Calculated properties

According to DFT (LDA), polar o-ZrO$_2$ with 3.12% of the cations replaced by Si (stress-free, one quasi-random Zr31SiO64 cell) has an average low-frequency dielectric constant at constant strain of 25.6, a static dielectric constant along the long a axis at fixed strain of 21.4, a low-frequency dielectric constant along [010], clamped cell of 28.1 and a static dielectric constant along the polar c axis at fixed strain of 27.4.

At the DFT (LDA) level, brookite TiO$_2$:Sn (6 Sn_Ti in 8 f.u.) (one quasi-random cell, stress-free) (remark: the same calculation in r2SCAN+rVV10 missed its lab check; these methods wrongly put other TiO2 phases below rutile; the brookite cell's phonons weren't tested) shows a total energy with respect to the rutile phase of 114.0 meV per formula unit.

According to ωB97M-V/SMD//B3LYP-D4, the first transition state in the aqueous cleavage of the Zn-O bond of Zn(OH)(H2O)2-OGa(OH)2(H2O) (a cluster model of an oxide of In, Ga, Zn or Sn, such as IGZO or ITO) by HF (3 further explicit waters, etchant at 1 mol/L, a path on which the metal first binds the new group; at this point: Zn-F forms) has a Wiberg bond order between the central Zn and the leaving O of 0.17, a q$_{IAO}$(central Zn) of 1.57 e, an IAO charge on the leaving O of -0.97 e and a Wiberg index for the partially formed Zn-F bond of 0.03.

According to DFT-r2SCAN, the γ-line for a rigid shift of 1/6[11-2] on the (111) plane of indium monophosphide (InP) (F-43m, #216) (in the glide set, under 2% tensile biaxial strain in the plane) has a Burgers vector magnitude of the slip of 2.460 Å.